DFT (r2SCAN) predicts that TaNbSe2Cl2 in Pmn21 has a DOS effective mass of electrons mde of 2.09 m0, an electron effective mass in the lightest direction of 0.75 m0, an electron effective mass in the heaviest direction of 0.85 m0, an interband spacing to the next-higher band at the electron band edge of 0.09 eV, a hole density-of-states effective mass of 1.46 m0 and a minimum eigenvalue of the hole effective-mass tensor of 0.50 m0.
r2SCAN+rVV10 predicts that PbSb2Se2S2 in R-3m, No. 166 has a DOS effective mass of electrons mde of 0.17 m0, an electron effective mass in the lightest direction of 0.16 m0, an electron effective mass in the heaviest direction of 0.27 m0, an interband spacing to the next-higher band at the electron band edge of 1.01 eV, a hole density-of-states effective mass of 0.23 m0 and a minimum eigenvalue of the hole effective-mass tensor of 0.23 m0.
DFT (r2SCAN) gives BiSiTe3 in R-3, No. 148 a DOS effective mass of electrons mde of 0.17 m0, a r2SCAN conduction-band effective mass in the lightest direction of 0.13 m0, a largest principal electron effective mass (r²SCAN) of 0.39 m0, an interband spacing to the next-higher band at the electron band edge of 0.57 eV, a hole density-of-states effective mass of 0.42 m0 and a minimum eigenvalue of the hole effective-mass tensor of 0.30 m0.
DFT (r2SCAN) predicts that samarium chromite (SmCrO3) in Pnma, No. 62 has a DOS effective mass of electrons mde of 3.95 m0, an electron effective mass in the lightest direction of 1.14 m0, an electron effective mass in the heaviest direction of 1.17 m0, an interband spacing to the next-higher band at the electron band edge of 0.02 eV, a hole density-of-states effective mass of 7.97 m0 and a minimum eigenvalue of the hole effective-mass tensor of 4.12 m0.
r2SCAN+rVV10 gives CsSn2IBr4 in I4/mcm a DOS effective mass of electrons mde of 0.97 m0, an electron effective mass in the lightest direction of 0.18 m0, an interband spacing to the next-higher band at the electron band edge of 1.00 eV, a hole density-of-states effective mass of 4.65 m0, a minimum eigenvalue of the hole effective-mass tensor of 1.41 m0 and a hole effective mass in the heaviest direction of 5.03 m0.
DFT (r2SCAN) gives Ba2Pb(BO3)2 in C2/m, No. 12 a DOS effective mass of electrons mde of 1.50 m0, an electron effective mass in the lightest direction of 0.66 m0, an electron effective mass in the heaviest direction of 1.81 m0, an interband spacing to the next-higher band at the electron band edge of 1.20 eV, a hole density-of-states effective mass of 2.95 m0 and a minimum eigenvalue of the hole effective-mass tensor of 0.64 m0.
r2SCAN+D4 gives silver iodide (AgI) in P6_3/mmc, No. 194 a DOS effective mass of electrons mde of 0.17 m0, a smallest vertical gap to the next band up among states near the conduction band edge of 2.04 eV, an electron effective mass in the lightest direction of 0.12 m0, an electron effective mass in the heaviest direction of 0.38 m0, an interband spacing to the next-higher band at the electron band edge of 2.20 eV and a hole density-of-states effective mass of 4.46 m0. In the lab, AgI (phase not stated) shows an electron mass of 0.53 m_e (weighted average over directions).
r2SCAN+rVV10 predicts that Nb2O3Br4 in C2, No. 5 has a DOS effective mass of electrons mde of 13.99 m0, an electron effective mass in the lightest direction of 4.55 m0, an electron effective mass in the heaviest direction of 17.89 m0, an interband spacing to the next-higher band at the electron band edge of 0.76 eV, a hole density-of-states effective mass of 4.16 m0 and a minimum eigenvalue of the hole effective-mass tensor of 0.90 m0.
DFT (r2SCAN) gives Li6AgBiO6 in R-3m, No. 166 a DOS effective mass of electrons mde of 0.38 m0, an electron effective mass in the lightest direction of 0.35 m0, an electron effective mass in the heaviest direction of 0.48 m0, an interband spacing to the next-higher band at the electron band edge of 3.06 eV, a hole density-of-states effective mass of 4.97 m0 and a minimum eigenvalue of the hole effective-mass tensor of 1.59 m0.
r2SCAN+D4 gives molybdenum(VI) oxide (MoO3) in C222_1, No. 20 a DOS effective mass of electrons mde of 1.14 m0, a smallest vertical gap to the next band up among states near the conduction band edge of 2.32 eV, an electron effective mass in the lightest direction of 0.20 m0, an interband spacing to the next-higher band at the electron band edge of 2.41 eV, a hole density-of-states effective mass of 8.90 m0 and a closest approach in energy of the top valence band to the next lower band around the VBM of 0.24 eV.
DFT (r2SCAN) predicts that delafossite AgScO2 in R-3m has a DOS effective mass of electrons mde of 0.79 m0, an electron effective mass in the lightest direction of 0.30 m0, an electron effective mass in the heaviest direction of 1.33 m0, an interband spacing to the next-higher band at the electron band edge of 2.15 eV, a hole density-of-states effective mass of 4.05 m0 and a minimum eigenvalue of the hole effective-mass tensor of 0.82 m0.
DFT (r2SCAN) gives rubidium calcium niobate (RbCa2Nb3O10) in P4/mmm, No. 123 a DOS effective mass of electrons mde of 0.91 m0, an electron effective mass in the lightest direction of 0.31 m0, an interband spacing to the next-higher band at the electron band edge of 0.11 eV, a hole density-of-states effective mass of 9.28 m0, a minimum eigenvalue of the hole effective-mass tensor of 2.33 m0 and an energy separation between the highest and second-highest valence bands at the VBM k-point of 0.00 eV.
r2SCAN+rVV10 predicts that ordered TlI0.5Cl0.5 in P4/mmm, No. 123 has a DOS effective mass of electrons mde of 0.35 m0, an electron effective mass in the lightest direction of 0.32 m0, an electron effective mass in the heaviest direction of 0.40 m0, an interband spacing to the next-higher band at the electron band edge of 0.16 eV, a hole density-of-states effective mass of 0.71 m0 and a minimum eigenvalue of the hole effective-mass tensor of 0.52 m0.
r2SCAN+D4 predicts that BiRhS in P2_13, No. 198 has a DOS effective mass of electrons mde of 3.067 m0, an electron effective mass in the lightest direction of 0.926 m0, an electron effective mass in the heaviest direction of 0.926 m0, an interband spacing to the next-higher band at the electron band edge of 0.03 eV, a hole density-of-states effective mass of 2.199 m0 and a minimum eigenvalue of the hole effective-mass tensor of 0.43 m0.
r2SCAN+rVV10 predicts that cubic Rb2AgSbCl6 has a DOS effective mass of electrons mde of 0.93 m0, an electron effective mass in the lightest direction of 0.37 m0, an electron effective mass in the heaviest direction of 0.37 m0, an interband spacing to the next-higher band at the electron band edge of 2.14 eV, a hole density-of-states effective mass of 1.07 m0 and a minimum eigenvalue of the hole effective-mass tensor of 0.40 m0.
DFT (r2SCAN) gives tetragonal zircon BVO a DOS effective mass of electrons mde of 6.37 m0, an electron effective mass in the lightest direction of 0.56 m0, an electron effective mass in the heaviest direction of 5.88 m0, an interband spacing to the next-higher band at the electron band edge of 0.82 eV, a hole density-of-states effective mass of 1.68 m0 and a minimum eigenvalue of the hole effective-mass tensor of 0.42 m0.
DFT (r2SCAN) gives yttrium sesquibromide (Y2Br3) in C2/m, No. 12 a DOS effective mass of electrons mde of 4.46 m0, an electron effective mass in the lightest direction of 0.99 m0, an electron effective mass in the heaviest direction of 38.19 m0, an interband spacing to the next-higher band at the electron band edge of 0.31 eV, a hole density-of-states effective mass of 8.32 m0 and a minimum eigenvalue of the hole effective-mass tensor of 3.07 m0.
r2SCAN+rVV10 predicts that KMnBi in P4/nmm, No. 129 has a DOS effective mass of electrons mde of 0.16 m0, an electron effective mass in the lightest direction of 0.16 m0, an electron effective mass in the heaviest direction of 0.21 m0, an interband spacing to the next-higher band at the electron band edge of 0.64 eV, a hole density-of-states effective mass of 3.66 m0 and a minimum eigenvalue of the hole effective-mass tensor of 0.45 m0.
r2SCAN+rVV10 predicts that CdInAlTe4 in I-4, No. 82 has a DOS effective mass of electrons mde of 0.20 m0, an electron effective mass in the lightest direction of 0.18 m0, an electron effective mass in the heaviest direction of 0.28 m0, an interband spacing to the next-higher band at the electron band edge of 0.91 eV, a hole density-of-states effective mass of 1.61 m0 and a minimum eigenvalue of the hole effective-mass tensor of 0.47 m0.
r2SCAN+rVV10 gives ReAlSi in Cm, No. 8 a DOS effective mass of electrons mde of 1.65 m0, an electron effective mass in the lightest direction of 0.27 m0, an electron effective mass in the heaviest direction of 1.06 m0, an interband spacing to the next-higher band at the electron band edge of 1.40 eV, a hole density-of-states effective mass of 0.81 m0 and a minimum eigenvalue of the hole effective-mass tensor of 0.21 m0.
DFT (r2SCAN) gives GaOI in Pca2_1, No. 29 a DOS effective mass of electrons mde of 0.30 m0, an electron effective mass in the lightest direction of 0.27 m0, an electron effective mass in the heaviest direction of 0.35 m0, an interband spacing to the next-higher band at the electron band edge of 2.70 eV, a hole density-of-states effective mass of 2.23 m0 and a minimum eigenvalue of the hole effective-mass tensor of 0.59 m0.
r2SCAN+rVV10 gives CsSnICl2 in P4/mbm, No. 127 a DOS effective mass of electrons mde of 0.42 m0, an electron effective mass in the lightest direction of 0.05 m0, an electron effective mass in the heaviest direction of 1.45 m0, an interband spacing to the next-higher band at the electron band edge of 0.64 eV, a hole density-of-states effective mass of 0.13 m0 and a minimum eigenvalue of the hole effective-mass tensor of 0.05 m0.
DFT (r2SCAN) predicts that ZrI2 in Pmn21 has a DOS effective mass of electrons mde of 4.43 m0, an electron effective mass in the lightest direction of 0.40 m0, an interband spacing to the next-higher band at the electron band edge of 0.01 eV, a hole density-of-states effective mass of 1.23 m0, a minimum eigenvalue of the hole effective-mass tensor of 0.74 m0 and a hole effective mass in the heaviest direction of 0.97 m0.
r2SCAN+D4 gives MoAs2Te2 in P3m1, No. 156 a DOS effective mass of electrons mde of 2.38 m0, a smallest vertical gap to the next band up among states near the conduction band edge of 0.49 eV, an electron effective mass in the lightest direction of 0.59 m0, an electron effective mass in the heaviest direction of 15.94 m0, an interband spacing to the next-higher band at the electron band edge of 0.69 eV and a hole density-of-states effective mass of 1.92 m0.
r2SCAN+rVV10 predicts that TlBiS2 in R-3m has a DOS effective mass of electrons mde of 0.24 m0, an electron effective mass in the lightest direction of 0.19 m0, an electron effective mass in the heaviest direction of 0.25 m0, an interband spacing to the next-higher band at the electron band edge of 1.51 eV, a hole density-of-states effective mass of 0.23 m0 and a minimum eigenvalue of the hole effective-mass tensor of 0.22 m0.
r2SCAN+D4 gives Lu2CBr2 in R-3m, No. 166 a DOS effective mass of electrons mde of 2.23 m0, a smallest vertical gap to the next band up among states near the conduction band edge of 3.41 eV, an electron effective mass in the lightest direction of 0.35 m0, an electron effective mass in the heaviest direction of 12.18 m0, an interband spacing to the next-higher band at the electron band edge of 3.63 eV and a hole density-of-states effective mass of 3.39 m0.
r2SCAN+rVV10 gives Sr3PbSe4 in Pm-3m, No. 221 a DOS effective mass of electrons mde of 0.72 m0, an electron effective mass in the lightest direction of 0.20 m0, an electron effective mass in the heaviest direction of 0.20 m0, an interband spacing to the next-higher band at the electron band edge of 0.00 eV, a hole density-of-states effective mass of 0.19 m0 and a minimum eigenvalue of the hole effective-mass tensor of 0.20 m0.
r2SCAN+rVV10 predicts that ZrTe2I2 in C2/m, No. 12 has a DOS effective mass of electrons mde of 1.04 m0, an electron effective mass in the lightest direction of 0.22 m0, an electron effective mass in the heaviest direction of 2.24 m0, an interband spacing to the next-higher band at the electron band edge of 0.47 eV, a hole density-of-states effective mass of 2.92 m0 and a minimum eigenvalue of the hole effective-mass tensor of 0.72 m0.
DFT (r2SCAN) predicts that lead molybdate (PbMoO4) in I4_1/amd, No. 141 has a DOS effective mass of electrons mde of 2.19 m0, an electron effective mass in the lightest direction of 0.47 m0, an electron effective mass in the heaviest direction of 2.52 m0, an interband spacing to the next-higher band at the electron band edge of 0.75 eV, a hole density-of-states effective mass of 1.14 m0 and a minimum eigenvalue of the hole effective-mass tensor of 0.38 m0.
r2SCAN+rVV10 gives CdIn2Se4 in P-42m a DOS effective mass of electrons mde of 0.15 m0, an electron effective mass in the lightest direction of 0.15 m0, an electron effective mass in the heaviest direction of 0.17 m0, an interband spacing to the next-higher band at the electron band edge of 1.42 eV, a hole density-of-states effective mass of 3.59 m0 and a minimum eigenvalue of the hole effective-mass tensor of 0.83 m0. When it is measured, the electron mass is 0.15 m_e (α, 300 K, thermoelectric power).
r2SCAN+rVV10 predicts that RbLiHfSe3 in Cmcm has a DOS effective mass of electrons mde of 2.10 m0, an electron effective mass in the lightest direction of 0.32 m0, an electron effective mass in the heaviest direction of 18.24 m0, an interband spacing to the next-higher band at the electron band edge of 0.81 eV, a hole density-of-states effective mass of 0.70 m0 and a minimum eigenvalue of the hole effective-mass tensor of 0.20 m0.
DFT (r2SCAN) predicts that Na2SnTeO6 in P2_1/c, No. 14 has a DOS effective mass of electrons mde of 0.49 m0, an electron effective mass in the lightest direction of 0.46 m0, an electron effective mass in the heaviest direction of 0.55 m0, an interband spacing to the next-higher band at the electron band edge of 2.73 eV, a hole density-of-states effective mass of 7.76 m0 and a minimum eigenvalue of the hole effective-mass tensor of 3.43 m0.